DFT results

With DFT (PBEsol), we obtain for manganese(II) selenide (MnSe) in Cmcm (remark: not the ground state; doubtful: it relaxed to a cell whose proportions differ from the given one's by over 8%) a formation energy of -0.3 eV/atom. Measurements on MnSe (α, Fm-3m) find a formation enthalpy of -177.9 kJ/mol (298.15 K, evaluated from high-temperature and solubility data).
With DFT-LDA, we obtain for MgHgTe2 in Aem2 a formation energy of -0.5 eV/atom.
With DFT (PBEsol), we obtain for Ca4Pt4AlCd in Pmmm a formation energy of -0.8 eV/atom.
Calculations on MgCdHg2S4 in R3m with PET-MAD-S 1.6+D3(BJ) (machine-learned potential) yield a formation energy of -0.8 eV/atom.
Calculations on La2PdZnO6 in R-3 with r2SCAN meta-GGA yield a formation energy of -2.5 eV/atom.
Calculations on C8H7BrO2 in P-1 with rVV10 yield a formation energy of -0.3 eV/atom.
With rMS-RPBEl, we obtain for NbMoO5 in Pmma (remark: doubtful: it includes the strain energy of another functional's geometry) a formation energy of -2.0 eV/atom.
With TPSS, we obtain for Sc3CoCu2Al3 in P-62m (remark: doubtful: it includes the strain energy of another functional's geometry) a formation energy of -0.4 eV/atom.
Calculations on Hf4Rh4Sb3As in P-43m with DFT-LDA (remark: doubtful: it includes the strain energy of another functional's geometry) yield a formation energy of -1.0 eV/atom.
With r2SCAN meta-GGA, we obtain for Ag3VSe4 in Imm2 (remark: doubtful: it includes the strain energy of another functional's geometry) a formation energy of -0.3 eV/atom.
With DFT (PBEsol), we obtain for BaAu2SnSeO3 in P1 a formation energy of -1.1 eV/atom.
With PET-OMat-S (machine-learned potential), we obtain for RbGeTe2 in I4/mcm a formation energy of -0.5 eV/atom.